First-principles data

rev-vdW-DF2 gives the band of the antisymmetric Si-H stretch of SiH3 bonded to Si (one mode per cell) at the reacting site after the step Si2H6(g) → Si2H5* + H* (at two bonded surface atoms (bare Si and bare Ge)) on otherwise H-terminated Si(110) (1.3 nm² per periodic cell) (remark: not checked against measurements; the product may have lower forms) an absolute IR intensity A per cell (E-field perpendicular to the surface) of 1.6 km/mol.

rev-vdW-DF2 predicts that the band of the antisymmetric Si-C stretch of CH3 bonded to Si (mixed with the rock of CH3 bonded to Si; one mode per cell) at the reacting site after the step O-H* + SiMe3(NMe2) → O-SiMe3* + HNMe2 on alpha-quartz SiO2(10-10) carrying 7.6 vicinal silanols per square nanometre (1.3 nm² per periodic cell) (remark: not checked against measurements; the product may have lower forms; less sure, as it couples to atoms that were held) has an absolute IR intensity A per cell (E-field perpendicular to the surface) of 0.0 km/mol.

r²SCAN+rVV10 predicts that the band of the rock of CH3 bonded to Ir (2 modes per cell) at the reacting site after the step SiMe3* → SiMe2* + Me* (earlier: SiMe3(NMe2) dissociates at its bond to NMe2) on bare Ir(111) (1.0 nm² cell) (remark: not checked against measurements; the product may have lower forms) has an absolute IR intensity A per cell (E-field perpendicular to the surface) of 0.2 km/mol.

rev-vdW-DF2 predicts that the band of the Ga-O stretch of OH bonded to Ga and Mo (one mode per cell) at the reacting site before the step O-MoO2Cl* + H2O → O-MoO2(OH)* + HCl (earlier: MoO2Cl2 binds at O-H and loses Cl as HCl) on a-InGaZnO4 terminated by OH at an areal density of 6.9 nm⁻² (1.2 nm² per periodic cell) (remark: not checked against measurements; one small patch, and a learned potential made the glass) has an absolute IR intensity A per cell (E-field perpendicular to the surface) of 19 km/mol.

r²SCAN+rVV10 predicts that the band of the Hf-Cl stretch of Cl bonded to Hf (mixed with the motion of the slab's own bonds; 2 modes per cell) at the reacting site after the step HfCl4 → HfCl3* + Cl* on bare α-Al2O3(0001) (1.4 nm² cell) (remark: not checked against measurements; other bonds also changed, which the equation doesn't show; the product may have lower forms; less sure, as it couples to atoms that were held) has an absolute IR intensity A per cell (E-field perpendicular to the surface) of 20 km/mol.

rev-vdW-DF2 predicts that the band of the torsion of CH3 bonded to N (3 modes per cell) at the reacting site after the step Hf(NMe2)4 → Hf(NMe2)3* + NMe2* on Ru(0001) surface with a (2×2) overlayer of O in hcp hollows at 0.25 ML coverage (1.0 nm² per periodic cell) (remark: not checked against measurements; the product may have lower forms) has an absolute IR intensity A per cell (E-field perpendicular to the surface) of 3.9 km/mol.

PBEsol gives the band of the Hf-O stretch of O bonded to Hf and Mo (mixed with the antisymmetric Hf-O stretch of O bonded to three Hf and Mo; Mo-O stretch of O bonded to three Hf and Mo; one mode per cell) at the reacting site after the step O-H* + MoO2Cl2 → O-MoO2Cl* + HCl on hydroxylated m-HfO2(-111) (2.3 terminal OH and 2.3 μ-OH per nm²) (1.3 nm² per periodic cell) (remark: not checked against measurements; the product may have lower forms) an absolute IR intensity A per cell (E-field perpendicular to the surface) of 8.2 km/mol.

PBEsol gives the band of the skeletal bend at CH bonded to two C and O (mixed with the rock of CH3 bonded to C; one mode per cell) at the reacting site after the step AlMe2(OiPr) → AlMe(OiPr)* + Me* on bare Mo(110) (1.1 nm² cell) (remark: not checked against measurements; the product may have lower forms) an absolute IR intensity A per cell (E-field perpendicular to the surface) of 1.3 km/mol.

PBEsol gives the band of the umbrella of CH3 bonded to Al and Rh (one mode per cell) at the reacting site before the step Cl* + AlMe2* → AlMe2Cl (earlier: AlMe2Cl monomer dissociates at its bond to Cl) on clean Rh(111) surface (1.0 nm² per periodic cell) (remark: not checked against measurements) an absolute IR intensity A per cell (E-field perpendicular to the surface) of 0.7 km/mol.

r²SCAN+rVV10 predicts that the band of the scissor of NH2 bonded to Hf and Si (3 modes per cell) at the reacting site after the step N-H* + HfI4 → N-HfI3* + HI on β-Si3N4(0001) functionalized with NH2 at 6.0/nm² and NH at 6.0/nm² (1.5 nm² per periodic cell) (remark: not checked against measurements; the product may have lower forms) has an absolute IR intensity A per cell (E-field perpendicular to the surface) of 6.6 km/mol.

r²SCAN+rVV10 gives the band of the Si-Si stretch of SiH2 bonded to C and Si (mixed with the motion of the slab's own bonds; one mode per cell) at the reacting site after the step SiH3CH3(g) → SiH2CH3* + H* (at the two atoms of one dimer (bare Si and bare Si)) on clean Si0.5Ge0.5(001)-2×1 slab (2.5 nm² per periodic cell) (remark: not checked against measurements; the product may have lower forms) an absolute IR intensity A per cell (E-field perpendicular to the surface) of 0.5 km/mol.

PBEsol gives the band of the rock of CH3 bonded to Si (the 3rd highest in wavenumber of 3 such; one mode per cell) at the reacting site after the step SiMe3(NMe2) → SiMe3* + NMe2* on clean Cu(111) surface (0.9 nm² per periodic cell) (remark: not checked against measurements; the product may have lower forms) an absolute IR intensity A per cell (E-field perpendicular to the surface) of 0.0 km/mol.